[DFT (LDA)] MnCo4Te6 in R-3, #148, (0001) plane strained biaxially by -3% (remark: not the ground state): calculated band gap = 0.00 eV
[r2SCAN+D3(BJ)] TaMo3Se7Te in P3m1: calculated band gap = 0.00 eV
[GFN1-xTB (tight binding)] Zr2WReS8 in Pmm2, #25 (remark: doubtful: it relaxed to a cell whose proportions differ from the given one's by over 8%): calculated band gap = 0.00 eV
[rev-vdW-DF2] LaLuAl2O6 in P4/mmm: calculated band gap = 3.28 eV
[DFT-HSE06] AuSbO2 in R-3m: calculated band gap = 0.00 eV
[SOGGA11-X] Sc4In3N7 in I4/mmm, #139, 12 GPa: calculated band gap = 3.27 eV
[r2SCAN+D3(BJ)] C3HBrTe3 in P21/c, at 4 GPa: calculated band gap = 0.70 eV
[DFT-r2SCAN] hexagonal Ti3Sn, uniaxially strained by -0.75% along [0001]: calculated band gap = 0.00 eV